With LDA, we obtain for monoclinic GaAl₃In₃P₂As₅ (Cm) (remark: doubtful: it includes the strain energy of another functional's geometry) a mixing enthalpy with respect to Cm In₃Al₄P₂As₅ and Cm In₃Ga₄P₂As₅ of 1.900 meV/atom.